DFT results

1T-PdS₂ [P3̄m1] by DFT-r2SCAN -> density of states within about 0.2 eV of the Fermi level 0.277 states/eV per atom, mean Fermi velocity 3.923 10⁵ m/s
Ba₂Au₂Zn [C2/m], (001) in-plane biaxial strain of +0.8% by DFT-PBEsol -> density of states within about 0.2 eV of the Fermi level 0.663 states/eV per atom, energy relative to the unstrained cell 0.555 meV/atom, mean in-plane stress, positive in tension 0.419 GPa
HfZr2O [C2], at 9 GPa by MGGAC -> density of states within about 0.2 eV of the Fermi level 0.493 states/eV per atom
AuAl [P213] by HISS+SOC -> density of states within about 0.2 eV of the Fermi level 0.155 states/eV per atom
V₃Co₂ [P4/mmm], lattice parameters set to V₃Ru₂ values by DFT-r2SCAN -> density of states within about 0.2 eV of the Fermi level 0.706 states/eV per atom, spin polarisation near the Fermi level 44.44 %, largest spin moment on one atom 1.586 μB
ordered Ta₀.₂Nb₀.₈P [R3̄m], external pressure of 6 GPa by rev-vdW-DF2 -> density of states within about 0.2 eV of the Fermi level 0.718 states/eV per atom
ε-Ti₂N [P4₂/mnm], +2.4% (100) biaxial strain, out-of-plane dimension fixed by rVV10 -> density of states within about 0.2 eV of the Fermi level 0.536 states/eV per atom, energy relative to the unstrained cell 19.77 meV/atom, mean in-plane stress, positive in tension 10.00 GPa
KGdRu2O6 [P4/mmm], on the lattice of KLaRu2O6 by DFT-PBEsol -> density of states within about 0.2 eV of the Fermi level 0.701 states/eV per atom, spin polarisation near the Fermi level 12.32 %
ZrMo₃ [Fm3̄m] by LDA (VWN)+SOC -> density of states within about 0.2 eV of the Fermi level 0.798 states/eV per atom, mean Fermi velocity 6.100 10⁵ m/s
CuFePb [P4/nmm] by DFT-r2SCAN -> density of states within about 0.2 eV of the Fermi level 0.606 states/eV per atom, spin polarisation near the Fermi level -40.52 %, shear modulus (Hill average) 32.16 GPa, Young's modulus (Hill average) 85.53 GPa, elastic constant C11 118.2 GPa, elastic constant C12 96.26 GPa
WRu [Pm3̄m], lattice parameters set to TiRu values by HISS -> density of states within about 0.2 eV of the Fermi level 0.680 states/eV per atom, spin polarisation near the Fermi level 45.14 %, elastic constant C11 274.8 GPa, elastic constant C12 437.4 GPa, elastic constant C44 148.5 GPa, largest spin moment on one atom 0.997 μB
Co₄CuIn₃ [P4/mmm] by r2SCAN+rVV10 -> density of states within about 0.2 eV of the Fermi level 0.579 states/eV per atom, spin polarisation near the Fermi level -43.31 %, largest spin moment on one atom 1.753 μB